Calculated properties

Calculations on a Zn atom (bonded to 4 O and 1 H; to 4 O without the defect; 1.80 Å from the defect) at an O vacancy holding one H (charge +1; as H on metal; the missing O was bonded to 2 In and 1 Zn; nearest metals Zn at 1.8 Å, In at 2.1 Å, In at 2.6 Å, In at 3.7 Å and Zn at 3.8 Å) in non-crystalline In-Zn oxide of metal composition In:Zn = 2:1 with DFT-r2SCAN (remark: such values missed their lab check; a learned potential made the glass; includes a lasting rearrangement of the glass) yield a ⁶⁷Zn NQCC (C_Q) of 19.3 MHz and a ηQ of 0.45. Calculations on a Zn atom (bonded to 4 O; 3.23 Å from the defect) at an O vacancy holding one H (charge +1; as H on metal; the missing O was bonded to 4 Zn; nearest metals Zn at 1.9 Å, Zn at 1.9 Å, Zn at 2.1 Å, Zn at 2.6 Å and Zn at 3.2 Å) in amorphous In-Zn oxide (In:Zn = 1:5) with HSE06 on r²SCAN geometries (remark: such values missed their lab check; a learned potential made the glass) yield a ⁶⁷Zn NQCC (C_Q) of 17.5 MHz. Calculations on a Zn atom (bonded to 4 O; 2.29 Å from the defect) at interstitial H (charge +1; as a hydroxyl; nearest metals Zn at 2.3 Å, Zn at 2.4 Å, Ga at 2.5 Å, Zn at 2.8 Å and Zn at 3.0 Å) in amorphous Ga-Zn oxide (Ga:Zn = 1:2) with DFT-r2SCAN (remark: such values missed their lab check; a learned potential made the glass) yield a ⁶⁷Zn NQCC (C_Q) of -18.3 MHz and a ηQ of 0.14. Calculations on a Zn atom (bonded to 4 O; 2.65 Å from the defect) at interstitial H (charge +1; as a hydroxyl; nearest metals Zn at 2.4 Å, In at 2.5 Å, Zn at 2.7 Å, In at 2.7 Å and Ga at 3.0 Å) in amorphous In-Ga-Zn-O (In:Ga:Zn = 2:1:3) with DFT-r2SCAN (remark: such values missed their lab check; a learned potential made the glass; includes a lasting rearrangement of the glass) yield a ⁶⁷Zn NQCC (C_Q) of 22.4 MHz and a ηQ of 0.45. With HSE06 on r²SCAN geometries, we obtain for a Zn atom (bonded to 4 O; 3.31 Å from the defect) at an O vacancy with one H 3.4 Å away (charge -1; as H on metal; the missing O was bonded to 3 In and 1 Zn; the metals nearest to the vacant site are In at 1.7 Å, Zn at 2.0 Å, Zn at 2.2 Å, Zn at 2.7 Å and Zn at 3.0 Å) in non-crystalline In-Zn oxide of metal composition In:Zn = 1:3 (remark: such values missed their lab check; a learned potential made the glass; it may ionize in a larger cell; metals trap two of the electrons, and in HSE06 such forms are almost never as stable as charge +1) a ⁶⁷Zn NQCC (C_Q) of 16.2 MHz. With DFT-r2SCAN, we obtain for a Zn atom (bonded to 5 O; 3.70 Å from the defect) at an O vacancy holding one H (charge +1; as H on metal; the missing O was bonded to 5 Zn; nearest metals Zn at 1.9 Å, Zn at 2.0 Å, Zn at 2.1 Å, Zn at 2.4 Å and Zn at 2.5 Å) in amorphous In-Zn oxide (In:Zn = 1:2) (remark: such values missed their lab check; a learned potential made the glass) a ⁶⁷Zn NQCC (C_Q) of -32.2 MHz and a ηQ of 0.53. Calculations on a Zn atom (bonded to 4 O; 3.67 Å from the defect) at an O vacancy (charge +2; the missing O was bonded to 1 Ga and 3 Zn; nearest metals Ga at 2.1 Å, Zn at 2.2 Å, Zn at 2.3 Å, Zn at 2.4 Å and Zn at 3.7 Å) in non-crystalline Ga-Zn oxide of metal composition Ga:Zn = 1:1 with DFT-r2SCAN (remark: such values missed their lab check; a learned potential made the glass) yield a ⁶⁷Zn NQCC (C_Q) of 32.4 MHz and a ηQ of 0.61. Calculations on a Zn atom (bonded to 4 O; 2.97 Å from the defect) at an O vacancy holding one H (charge -1; as H on metal; the missing O was bonded to 1 In and 2 Ga; nearest metals Ga at 1.9 Å, Ga at 1.9 Å, Zn at 3.0 Å, Ga at 3.1 Å and Ga at 3.2 Å) in amorphous In-Ga-Zn-O (In:Ga:Zn = 1:2:1) with LAK on r²SCAN geometries (remark: such values missed their lab check; a learned potential made the glass; it may ionize in a larger cell; metals trap two of the electrons, and in HSE06 such forms are almost never as stable as charge +1; includes a lasting rearrangement of the glass) yield a ⁶⁷Zn NQCC (C_Q) of -27.7 MHz. Calculations on a Zn atom (bonded to 3 O; to 4 O without the defect; 3.75 Å from the defect) at interstitial H (charge -1; as H on metal; nearest metals In at 1.8 Å, In at 2.2 Å, Zn at 2.4 Å, Ga at 3.1 Å and Ga at 3.3 Å) in am-InGaZnO4 with LAK on r²SCAN geometries (remark: such values missed their lab check; a learned potential made the glass; usually not the lowest form at this charge; includes a lasting rearrangement of the glass) yield a ⁶⁷Zn NQCC (C_Q) of 56.8 MHz. Calculations on a Zn atom (bonded to 4 O; 3.67 Å from the defect) (the lower in coupling of 2 such) at an O vacancy (charge +2; the missing O was bonded to 2 Ga and 1 Zn; nearest metals Ga at 1.9 Å, Zn at 2.2 Å, Zn at 3.3 Å, Zn at 3.5 Å and Zn at 3.5 Å) in amorphous Ga-Zn oxide (Ga:Zn = 1:5) with LAK on r²SCAN geometries (remark: such values missed their lab check; a learned potential made the glass; includes a lasting rearrangement of the glass) yield a ⁶⁷Zn NQCC (C_Q) of -20.4 MHz. With DFT-r2SCAN, we obtain for a Zn atom (bonded to 4 O; 3.91 Å from the defect) at interstitial H (charge +1; as a hydroxyl; nearest metals Zn at 2.4 Å, Ga at 2.4 Å, Ga at 2.6 Å, Zn at 2.6 Å and Ga at 2.8 Å) in non-crystalline Ga-Zn oxide of metal composition Ga:Zn = 2:1 (remark: such values missed their lab check; a learned potential made the glass; includes a lasting rearrangement of the glass) a ⁶⁷Zn NQCC (C_Q) of 24.9 MHz and a ηQ of 0.71. With HSE06 on r²SCAN geometries, we obtain for a Zn atom (bonded to 4 O; 2.91 Å from the defect) at an O vacancy with one H 3.7 Å away (charge +1; as H on metal; the missing O was bonded to 3 In and 1 Zn; the metals nearest to the vacant site are Zn at 1.6 Å, In at 2.1 Å, In at 2.6 Å, Zn at 3.0 Å and In at 3.0 Å) in amorphous In-Ga-Zn-O (In:Ga:Zn = 5:1:3) (remark: such values missed their lab check; a learned potential made the glass) a ⁶⁷Zn NQCC (C_Q) of -20.4 MHz. Calculations on a Zn atom (neighbours O at 1.94, 1.98 and 2.03 Å; H at 1.74 Å; nearest metal Zn at 3.01 Å; 1.74 Å from the defect) at an O vacancy holding one H (charge +1; as H on metal; the missing O was bonded to 4 Zn; nearest metals Zn at 1.9 Å, Zn at 1.9 Å, Zn at 1.9 Å, Zn at 2.2 Å and Ga at 3.4 Å) in amorphous In-Ga-Zn oxide (In:Ga:Zn = 5:1:6) with LAK on r²SCAN geometries (remark: such values missed their lab check; a learned potential made the glass) yield a ⁶⁷Zn NQCC (C_Q) of -12.8 MHz and a ηQ of 0.44. With HSE06 on r²SCAN geometries, we obtain for a Zn atom (bonded to 4 O; to 5 O without the defect; 2.99 Å from the defect) at an O vacancy holding one H (charge -1; as H on metal; the missing O was bonded to 2 In and 2 Zn; nearest metals Zn at 1.9 Å, In at 2.2 Å, In at 2.3 Å, Zn at 2.3 Å and Zn at 3.0 Å) in amorphous In-Ga-Zn oxide (In:Ga:Zn = 3:1:1) (remark: such values missed their lab check; a learned potential made the glass; it may ionize in a larger cell; metals trap two of the electrons, and in HSE06 such forms are almost never as stable as charge +1) a ⁶⁷Zn NQCC (C_Q) of -18.6 MHz. With LAK on r²SCAN geometries, we obtain for a Zn atom (bonded to 4 O; 3.60 Å from the defect) at an O vacancy (charge +2; the missing O was bonded to 1 In, 2 Ga and 1 Zn; nearest metals Zn at 2.2 Å, Ga at 2.3 Å, Ga at 2.4 Å, In at 2.5 Å and Zn at 3.4 Å) in amorphous In-Ga-Zn-O (In:Ga:Zn = 3:1:2) (remark: such values missed their lab check; a learned potential made the glass) a ⁶⁷Zn NQCC (C_Q) of -20.6 MHz. With LAK on r²SCAN geometries, we obtain for a Zn atom (bonded to 4 O at 1.91 to 2.05 Å) in amorphous In-Ga-Zn-O (In:Ga:Zn = 1:1:2) (defect-free, quenched sample 8) (remark: such values missed their lab check; a learned potential made the glass) a ⁶⁷Zn NQCC (C_Q) of -22.2 MHz.